Computed values

According to WC, the (110) surface of Mn2CoNi (P4/mmm) (8.1 Å film) (remark: doubtful: it includes the strain energy of another functional's geometry) has a surface formation energy of 2.4 J m⁻².

According to SevenNet-0+D3(BJ) (machine-learned potential), the rhombohedral aluminum carbide(10-11) surface (14.4 Å film) has a surface formation energy of 1.9 J m⁻².

At the PBE level, the ordered ZnS0.5Se0.5(11-20) surface (P3m1) (3.9 Å film) shows a surface formation energy of 0.2 J m⁻².

At the PET-OMAD-S (machine-learned potential) level, the Cu4NbTi(110) surface (Amm2) (5.7 Å film) shows a surface formation energy of 2.1 J m⁻².

At the MACE-MPA-0 (machine-learned potential) level, the tetragonal Ba122(101) surface (7.5 Å film) shows a surface formation energy of 0.9 J m⁻².

According to LDA, the alpha-cristobalite germanium dioxide(001) surface (5.5 Å film) has a surface formation energy of 1.8 J m⁻².

At the PET-MAD-S 1.6 (machine-learned potential) level, the Ge2SSnTe2(010) surface (Cm) (6.3 Å film) shows a surface formation energy of 0.4 J m⁻².

According to PBEsol, the AgAu4(10-11) surface (R-3m) (5.0 Å film) has a surface formation energy of 1.1 J m⁻².

According to MACE-MPA-0 (machine-learned potential), the (11-20) surface of Al2NP (R3m) (3.5 Å film) has a surface formation energy of 0.6 J m⁻².

According to PBEsol, the Al7Mg(11-20) surface (R-3m) (5.8 Å film) has a surface formation energy of 1.0 J m⁻².

At the PBEsol level, the (10-10) surface of CoNi2Si6 (P-3m1) (6.6 Å film) shows a surface formation energy of 1.9 J m⁻².

According to LDA, the (001) surface of CdO (Fm-3m) (4.7 Å film) (remark: doubtful: it includes the strain energy of another functional's geometry) has a surface formation energy of 0.9 J m⁻². As measured, CdO (Fm-3m) has a mean surface energy of 0.5 J/m² (rough surface enthalpy from heat of dissolution of powder, heat of solution calorimetry).